Simulation summary

Formula & Symmetry & Method & Result \\
\hline
Ir(001) on Hf-ended SrHfO3(010) (orthorhombic perovskite structure) & - & r²SCAN+rVV10 with HSE06 band edges & electron barrier 3.08 eV \\
rhombohedral BeGeN2 & R3m & r²SCAN+rVV10 & energy of formation -0.66 eV/atom \\